Ga$_{2}$O$_{3}$ in the amorphous state, Ga atom (bonded to 6 O; to 5 O without the defect; 3.98 Å from the defect) at an O vacancy (charge +2; the missing O was bonded to 3 Ga; nearest metals Ga at 2.1 Å, Ga at 2.4 Å, Ga at 3.0 Å, Ga at 3.2 Å and Ga at 3.5 Å) / r2SCAN meta-GGA (remark: such values missed their lab check; a learned potential made the glass; the structure isn't a minimum in HSE06; includes a lasting rearrangement of the glass) / ⁷¹Ga quadrupolar coupling constant C_Q: 17.8 MHz / asymmetry parameter of the nuclear quadrupole interaction: 0.27
InGaZnO$_{4}$ in the amorphous state, Ga atom (bonded to 5 O; to 6 O without the defect; 2.13 Å from the defect) at an O vacancy (charge +2; the missing O was bonded to 2 In and 1 Ga; nearest metals Ga at 2.1 Å, In at 2.5 Å, In at 2.5 Å, Ga at 2.6 Å and Ga at 3.3 Å) / HSE06 on r²SCAN geometries (remark: such values missed their lab check; a learned potential made the glass) / ⁷¹Ga quadrupolar coupling constant C_Q: 18.1 MHz
amorphous oxide with a metal composition of In:Ga:Zn = 1:2:1, Ga atom (bonded to 5 O; 3.31 Å from the defect) at interstitial H (charge +1; as a hydroxyl; nearest metals Ga at 2.4 Å, In at 2.6 Å, In at 2.7 Å, In at 2.9 Å and In at 3.0 Å) / LAK on r²SCAN geometries (remark: such values missed their lab check; a learned potential made the glass) / ⁷¹Ga quadrupolar coupling constant C_Q: -24.3 MHz
amorphous oxide with a metal composition of In:Ga:Zn = 1:3:6, Ga atom (bonded to 4 O at 1.81 to 1.90 Å), quenched sample no. 4, free of defects / HSE06 on r²SCAN geometries (remark: such values missed their lab check; a learned potential made the glass) / ⁷¹Ga quadrupolar coupling constant C_Q: -15.1 MHz